Calculated properties

Within r2SCAN ΔSCF on r2SCAN+rVV10 geometries, an F atom (in CF; bonded to C) of reacted CF2 (split into CF (on Al and O) and F (on Al)) on bare amorphous Al2O3 (coverage 0.90 per nm²) (remark: its lab check passed, but had no case like this; one small patch, and a learned potential made the glass; other products may be lower) is found to have a F 1s BE (vs. E_vac of the adsorbate-free surface, one-point calibration to experiment) of 693.29 eV.